First-principles data

AgAl5S8 [F-43m], at 9 GPa; PET-OMat-S+D3(BJ) (machine-learned potential); volume: 16.7 Å³/atom
CdAsTe3 [C2/m], on the lattice of CdPTe3; PBE+D3(BJ); mean distance to the nearest neighbour: 2.654 Å; mean distance from the As site to its 4 nearest neighbours: 2.568 Å